Calculated properties

Compound & Case & Method & Remark & Result \\
\hline
amorphous Ga2O3 & O atom (bonded to 4 Ga; to 3 Ga without the defect; 3.08 Å from the defect) at an O vacancy (charge 0; the missing O was bonded to 4 Ga; nearest metals Ga at 1.4 Å, Ga at 2.0 Å, Ga at 2.1 Å, Ga at 2.2 Å and Ga at 3.4 Å) & LAK on r2SCAN geometries & such values missed their lab check; a learned potential made the glass & ¹⁷O quadrupole coupling C_Q (eQV_zz/h) 3.83 MHz \\
amorphous InGaZnO4 of low density (5.53 g/cm³) & O atom (bonded to 4 In; 3.56 Å from the defect) at interstitial H (charge -1; as a hydroxyl; nearest metals Zn at 2.4 Å, Ga at 2.4 Å, Ga at 2.5 Å, Ga at 2.6 Å and In at 2.7 Å) & LAK on r2SCAN geometries & such values missed their lab check; a learned potential made the glass; metals trap two of the electrons, and in HSE06 such forms are almost never as stable as charge +1; includes a lasting rearrangement of the glass & ¹⁷O quadrupole coupling C_Q (eQV_zz/h) -1.36 MHz \\
In-Zn-O in the amorphous phase (In:Zn at. ratio 1:1) & O atom (bonded to 2 In and 2 Zn at 1.87 to 2.18 Å), melt-quench model no. 3, without defects & HSE06 on r2SCAN geometries & such values missed their lab check; a learned potential made the glass & ¹⁷O quadrupole coupling C_Q (eQV_zz/h) 1.91 MHz \\
amorphous multicomponent oxide with In, Ga and Zn cations in a mole ratio of 3:2:1 & O atom (bonded to 1 In, 1 Ga and 1 Zn; 2.43 Å from the defect) at an O vacancy holding one H (charge +1; as H on metal; the missing O was bonded to 2 In and 1 Zn; nearest metals In at 1.9 Å, Zn at 2.3 Å, In at 2.6 Å, Ga at 2.9 Å and Ga at 3.3 Å) & r²SCAN & such values missed their lab check; a learned potential made the glass; includes a lasting rearrangement of the glass & ¹⁷O quadrupole coupling C_Q (eQV_zz/h) 5.67 MHz; quadrupolar asymmetry 0.22 \\
amorphous In-Zn oxide (In:Zn = 1:5) & O atom (bonded to 1 In and 3 Zn; 3.32 Å from the defect) at an O vacancy (charge 0; the missing O was bonded to 4 Zn; nearest metals Zn at 1.5 Å, Zn at 1.8 Å, Zn at 2.0 Å, Zn at 2.4 Å and Zn at 3.2 Å) & LAK on r2SCAN geometries & such values missed their lab check; a learned potential made the glass & ¹⁷O quadrupole coupling C_Q (eQV_zz/h) -2.14 MHz \\
amorphous In-Ga-Zn oxide (In:Ga:Zn = 1:1:2) & O atom (bonded to 1 In, 1 Ga and 1 Zn at 1.82 to 2.21 Å), defect-free, quenched sample 6 & r²SCAN & such values missed their lab check; a learned potential made the glass & ¹⁷O quadrupole coupling C_Q (eQV_zz/h) 5.00 MHz; quadrupolar asymmetry 0.41 \\
amorphous multicomponent oxide with In, Ga and Zn cations in a mole ratio of 2:1:1 & O atom (bonded to 2 In and 2 Zn at 1.99 to 2.18 Å), melt-quench model no. 5, without defects & LAK on r2SCAN geometries & such values missed their lab check; a learned potential made the glass & ¹⁷O quadrupole coupling C_Q (eQV_zz/h) -1.54 MHz \\
amorphous multicomponent oxide with In, Ga and Zn cations in a mole ratio of 5:1:6 & O atom (bonded to 1 In and 3 Zn; 2.77 Å from the defect) at interstitial H (charge -1; as a hydroxyl; nearest metals Zn at 2.4 Å, Zn at 2.5 Å, In at 2.7 Å, Zn at 2.9 Å and Zn at 3.3 Å) & r²SCAN & such values missed their lab check; a learned potential made the glass; it may ionize in a larger cell; metals trap two of the electrons, and in HSE06 such forms are almost never as stable as charge +1 & ¹⁷O quadrupole coupling C_Q (eQV_zz/h) 1.47 MHz; quadrupolar asymmetry 0.45 \\
Ga-Zn-O in the amorphous phase (Ga:Zn at. ratio 1:1) & O atom (bonded to 1 Ga and 3 Zn at 1.91 to 1.98 Å), melt-quench model no. 1, without defects & r2SCAN with semicore states & such values missed their lab check; a learned potential made the glass & ¹⁷O quadrupole coupling C_Q (eQV_zz/h) 1.84 MHz \\
amorphous multicomponent oxide with In, Ga and Zn cations in a mole ratio of 1:1:4 & O atom (bonded to 1 In and 3 Zn at 1.95 to 2.23 Å), melt-quench model no. 3, without defects & HSE06 on r2SCAN geometries & such values missed their lab check; a learned potential made the glass & ¹⁷O quadrupole coupling C_Q (eQV_zz/h) -2.21 MHz \\
amorphous In-Ga-Zn oxide (In:Ga:Zn = 1:4:1) & O atom (bonded to 2 In and 1 Ga; 2.91 Å from the defect) at an O vacancy holding one H (charge +1; as H on metal; the missing O was bonded to 1 In and 2 Ga; nearest metals Zn at 2.0 Å, In at 2.3 Å, Ga at 2.7 Å, Ga at 3.1 Å and Ga at 3.4 Å) & r²SCAN & such values missed their lab check; a learned potential made the glass; includes a lasting rearrangement of the glass & ¹⁷O quadrupole coupling C_Q (eQV_zz/h) 5.18 MHz; quadrupolar asymmetry 0.09 \\
amorphous multicomponent oxide with In, Ga and Zn cations in a mole ratio of 1:2:1 & O atom (bonded to 2 In and 1 Ga; 2.99 Å from the defect) at an O vacancy holding one H (charge +1; as H on metal; the missing O was bonded to 2 In and 1 Ga; nearest metals In at 2.0 Å, In at 2.1 Å, Ga at 3.0 Å, In at 3.3 Å and Zn at 3.3 Å) & HSE06 on r2SCAN geometries & such values missed their lab check; a learned potential made the glass & ¹⁷O quadrupole coupling C_Q (eQV_zz/h) 6.42 MHz \\
amorphous multicomponent oxide with In, Ga and Zn cations in a mole ratio of 2:2:1 & O atom (bonded to 1 In and 2 Ga; 2.54 Å from the defect) at interstitial H (charge -1; as a hydroxyl; nearest metals In at 2.6 Å, In at 2.6 Å, In at 2.8 Å, Zn at 3.1 Å and In at 3.2 Å) & HSE06 on r2SCAN geometries & such values missed their lab check; a learned potential made the glass; metals trap two of the electrons, and in HSE06 such forms are almost never as stable as charge +1; includes a lasting rearrangement of the glass & ¹⁷O quadrupole coupling C_Q (eQV_zz/h) 5.15 MHz \\
amorphous In-Ga-Zn oxide (In:Ga:Zn = 10:1:1) & O atom (bonded to 3 In and 1 Ga at 1.84 to 2.32 Å) (the higher in coupling of 2 such), defect-free, quenched sample 1 & LAK on r2SCAN geometries & such values missed their lab check; a learned potential made the glass & ¹⁷O quadrupole coupling C_Q (eQV_zz/h) -1.77 MHz \\
In-Zn-O in the amorphous phase (In:Zn at. ratio 1:3) & O atom (bonded to 4 Zn at 1.94 to 2.07 Å), melt-quench model no. 2, without defects & r²SCAN & such values missed their lab check; a learned potential made the glass & ¹⁷O quadrupole coupling C_Q (eQV_zz/h) -3.55 MHz; quadrupolar asymmetry 0.28 \\
amorphous In-Zn oxide (In:Zn = 1:2) & O atom (bonded to 2 In and 1 Zn; 3.33 Å from the defect) at an O vacancy (charge 0; the missing O was bonded to 2 In and 3 Zn; nearest metals Zn at 2.0 Å, In at 2.0 Å, Zn at 2.1 Å, In at 2.2 Å and Zn at 2.5 Å) & LAK on r2SCAN geometries & such values missed their lab check; a learned potential made the glass; it may ionize in a larger cell & ¹⁷O quadrupole coupling C_Q (eQV_zz/h) 2.65 MHz \\
Ga-Zn-O in the amorphous phase (Ga:Zn at. ratio 5:1) & O atom (bonded to 2 Ga and 1 Zn at 1.84 to 1.93 Å), melt-quench model no. 1, without defects & LAK on r2SCAN geometries & such values missed their lab check; a learned potential made the glass & ¹⁷O quadrupole coupling C_Q (eQV_zz/h) 4.92 MHz \\
amorphous multicomponent oxide with In, Ga and Zn cations in a mole ratio of 3:1:2 & O atom (bonded to 3 In and 1 Zn; 2.76 Å from the defect) at interstitial H (charge -1; as H on metal; nearest metals In at 1.7 Å, Ga at 1.9 Å, Zn at 2.9 Å, Ga at 3.0 Å and Ga at 3.2 Å) & r²SCAN & such values missed their lab check; a learned potential made the glass; usually not the lowest form at this charge & ¹⁷O quadrupole coupling C_Q (eQV_zz/h) 4.06 MHz; quadrupolar asymmetry 0.10 \\
In-Ga-O in the amorphous phase (In:Ga at. ratio 3:1) & O atom (bonded to 4 In; 2.93 Å from the defect) at an O vacancy holding one H (charge +1; as H on metal; the missing O was bonded to 4 In; nearest metals In at 2.0 Å, In at 2.4 Å, In at 2.5 Å, In at 2.6 Å and In at 3.2 Å) & r²SCAN & such values missed their lab check; a learned potential made the glass & ¹⁷O quadrupole coupling C_Q (eQV_zz/h) 2.60 MHz; quadrupolar asymmetry 0.35 \\
amorphous In-Ga-Zn oxide (In:Ga:Zn = 5:1:3) & O atom (bonded to 2 In, 1 Ga and 1 Zn; 2.86 Å from the defect) (the lower in coupling of 2 such) at an O vacancy holding one H (charge +1; as H on metal; the missing O was bonded to 2 In and 1 Zn; nearest metals In at 2.1 Å, In at 2.1 Å, Zn at 2.2 Å, In at 3.2 Å and Zn at 3.2 Å) & LAK on r2SCAN geometries & such values missed their lab check; a learned potential made the glass & ¹⁷O quadrupole coupling C_Q (eQV_zz/h) -1.40 MHz \\
amorphous multicomponent oxide with In, Ga and Zn cations in a mole ratio of 2:1:3 & O atom (bonded to 1 In and 3 Zn at 1.92 to 2.18 Å), melt-quench model no. 2, without defects & LAK on r2SCAN geometries & such values missed their lab check; a learned potential made the glass; the sign means little, as η is near 1 & ¹⁷O quadrupole coupling C_Q (eQV_zz/h) -2.79 MHz \\
amorphous multicomponent oxide with In, Ga and Zn cations in a mole ratio of 4:2:3 & O atom (bonded to 3 In and 1 Ga; 2.54 Å from the defect) at an O vacancy holding one H (charge +1; as H on metal; the missing O was bonded to 3 In; nearest metals In at 2.1 Å, In at 2.2 Å, In at 2.4 Å, In at 3.1 Å and In at 3.2 Å) & HSE06 on r2SCAN geometries & such values missed their lab check; a learned potential made the glass & ¹⁷O quadrupole coupling C_Q (eQV_zz/h) -2.21 MHz \\
In-Zn-O in the amorphous phase (In:Zn at. ratio 2:1) & O atom (bonded to 4 In at 2.15 to 2.19 Å), melt-quench model no. 2, without defects & r2SCAN with semicore states & such values missed their lab check; a learned potential made the glass & ¹⁷O quadrupole coupling C_Q (eQV_zz/h) 2.02 MHz \\
In-Zn-O in the amorphous phase (In:Zn at. ratio 5:1) & O atom (bonded to 2 In and 1 Zn; to 3 In and 1 Zn without the defect; 3.12 Å from the defect) at an O vacancy holding one H (charge +1; as H on metal; the missing O was bonded to 1 In and 2 Zn; nearest metals In at 1.8 Å, Zn at 2.1 Å, Zn at 2.7 Å, In at 3.6 Å and In at 3.6 Å) & LAK on r2SCAN geometries & such values missed their lab check; a learned potential made the glass & ¹⁷O quadrupole coupling C_Q (eQV_zz/h) 4.04 MHz \\
amorphous multicomponent oxide with In, Ga and Zn cations in a mole ratio of 1:3:2 & O atom (bonded to 2 In, 1 Ga and 1 Zn at 2.02 to 2.31 Å), melt-quench model no. 1, without defects & r2SCAN with semicore states & such values missed their lab check; a learned potential made the glass & ¹⁷O quadrupole coupling C_Q (eQV_zz/h) 3.14 MHz \\
In-Ga-O in the amorphous phase (In:Ga at. ratio 1:5) & O atom (bonded to 3 Ga at 1.88 to 1.96 Å), melt-quench model no. 1, without defects & HSE06 on r2SCAN geometries & such values missed their lab check; a learned potential made the glass & ¹⁷O quadrupole coupling C_Q (eQV_zz/h) -3.02 MHz \\
In-Ga-O in the amorphous phase (In:Ga at. ratio 1:1) & O atom (bonded to 1 In and 2 Ga; 3.33 Å from the defect) at interstitial H (charge -1; as a hydroxyl; nearest metals Ga at 2.5 Å, In at 2.6 Å, In at 2.8 Å, In at 2.9 Å and In at 3.0 Å) & LAK on r2SCAN geometries & such values missed their lab check; a learned potential made the glass; metals trap two of the electrons, and in HSE06 such forms are almost never as stable as charge +1; includes a lasting rearrangement of the glass & ¹⁷O quadrupole coupling C_Q (eQV_zz/h) 5.18 MHz \\